trigonal InAl$_2$(10$\bar{1}$0) surface (P$\bar{3}$m1), 8.0 Å thick by PBE => work function φ 3.98 eV